Computed values

At the HSE06 hybrid DFT level, the (11-20) facet of Ta₃C₂ (R-3m) (film 7.8 angstroms in thickness) (remark: doubtful: it includes the strain energy of another functional's geometry) shows an E_surf of 3.80 J m⁻².

According to optPBE-vdW, the (110) facet of Mn₂NbZr (P4/mmm) (film 8.7 angstroms in thickness) (remark: doubtful: it includes the strain energy of another functional's geometry) has an E_surf of 2.26 J m⁻².

At the DFT (PBEsol) level, the (111) facet of lithium hexahydridoplatinate(IV) (Li₂PtH₆) (Fm-3m) (film 15.3 angstroms in thickness) shows an E_surf of 0.19 J m⁻².

At the HISS level, the (110) facet of half-Heusler RuVSb (F-43m) (film 10.6 angstroms in thickness) (remark: doubtful: it includes the strain energy of another functional's geometry) shows an E_surf of 1.94 J m⁻².

At the LDA (VWN) level, the (100) facet of TaSr₂O₄ (I4/mmm) (film 10.0 angstroms in thickness) (remark: doubtful: it includes the strain energy of another functional's geometry) shows an E_surf of 1.20 J m⁻².

At the HSE06 hybrid DFT level, the (010) facet of HgCdMgTe₃ (Cm) (film 9.2 angstroms in thickness) shows an E_surf of 0.23 J m⁻².

At the r2SCAN meta-GGA level, the (110) surface of MnFe3Co (Imm2) (6.0 Å film) (remark: doubtful: it includes the strain energy of another functional's geometry) shows an E_surf of 2.07 J m⁻².

At the DFT (PBEsol) level, the (100) facet of HfSc₅N₄ (C2/m) (film 20.2 angstroms in thickness) shows an E_surf of 1.24 J m⁻².

According to PET-OMat-S (machine-learned potential), the (110) facet of GaAu₃Mg₄ (P4/mmm) (film 4.6 angstroms in thickness) has an E_surf of 0.73 J m⁻².

According to HSE06 hybrid DFT, the (001) facet of VTiGe (I4/mmm) (film 20.8 angstroms in thickness) (remark: doubtful: it includes the strain energy of another functional's geometry) has an E_surf of 1.79 J m⁻².

At the DFT (PBEsol) level, the (010) facet of lanthanum diarsenide (LaAs₂) (P2₁/c) (film 6.8 angstroms in thickness) shows an E_surf of 0.72 J m⁻².

At the DFT (PBEsol) level, the (001) facet of SnLa₂BaO₆ (P2₁/c) (film 17.4 angstroms in thickness) shows an E_surf of 1.12 J m⁻².

At the r2SCAN+D3(BJ) level, the (100) facet of Zn₂Pd₅Si (Pbam) (film 13.4 angstroms in thickness) (remark: doubtful: it includes the strain energy of another functional's geometry) shows an E_surf of 1.90 J m⁻².

According to PET-MAD-S 1.6 (machine-learned potential), the (110) facet of AgPt₅ (P4/mmm) (film 9.8 angstroms in thickness) has an E_surf of 1.79 J m⁻².

According to DFT-LDA, the (110) surface of HfPdCuGa (F-43m) (8.8 Å film) (remark: doubtful: it includes the strain energy of another functional's geometry) has an E_surf of 2.17 J m⁻².

According to r2SCAN+SOC, the (100) surface of Ta4In (C2/m) (20.3 Å film) (remark: doubtful: it includes the strain energy of another functional's geometry) has an E_surf of 3.43 J m⁻².

At the DFT (PBEsol) level, the (11-20) facet of Ti₂MgC (R-3m) (film 9.2 angstroms in thickness) shows an E_surf of 2.30 J m⁻².

At the r2SCAN+rVV10 level, the (100) facet of Pd₇V (I4/mmm) (film 9.7 angstroms in thickness) (remark: doubtful: it includes the strain energy of another functional's geometry) shows an E_surf of 2.13 J m⁻².

At the HISS+SOC level, the (100) facet of InZn₂Au₂ (P4/mbm) (film 11.7 angstroms in thickness) (remark: doubtful: it includes the strain energy of another functional's geometry) shows an E_surf of 0.82 J m⁻².

At the DFT (PBEsol) level, the (110) facet of PdPt₃W₂ (Pmm2) (film 9.0 angstroms in thickness) shows an E_surf of 2.34 J m⁻².

At the DFT (PBEsol) level, the (11-20) facet of ordered PbS₀.₂Te₀.₈ (R-3m) (film 6.7 angstroms in thickness) shows an E_surf of 0.51 J m⁻².

According to HSE06 hybrid DFT, the (001) facet of Ir₂Si (Pnma) (film 7.6 angstroms in thickness) (remark: doubtful: it includes the strain energy of another functional's geometry) has an E_surf of 2.30 J m⁻².

At the PET-MAD-S 1.6 (machine-learned potential) level, the (110) facet of Zn₂Hf₃ (P4/mmm) (film 6.8 angstroms in thickness) shows an E_surf of 1.98 J m⁻².

According to MACE-MPA-0 (machine-learned potential), the (10-10) facet of CdPb₂Se₂Te (P-3m1) (film 11.1 angstroms in thickness) has an E_surf of 0.25 J m⁻².